Calculated properties

Crystal, System, Functional, Remark, Isotropic hyperfine interaction with the indium-115 nucleus [MHz], Principal value of A(¹¹⁵In) with the smallest magnitude [MHz], A_mid(¹¹⁵In) (hyperfine principal value of intermediate magnitude) [MHz], ¹¹⁵In hyperfine interaction along the principal axis of strongest coupling [MHz]
amorphous InGaZnO₄ cooled from the melt at 3 K/ps, "In atom (neighbours O at 2.05, 2.09, 2.18, 2.24 and 2.25 Å; nearest metal In at 3.13 Å; 2.4 Å from the defect) at an O vacancy (charge +1; the missing O was bonded to 2 In and 1 Ga; nearest metals Ga at 1.7 Å, In at 1.9 Å, In at 2.4 Å, Zn at 3.2 Å and Zn at 3.3 Å)", LAK on r2SCAN geometries, not checked against measurements; a learned potential made the glass; the isotropic part lacks core polarization; this form is never the stable one in HSE06, -31.0, -29.1, -31.6, -32.2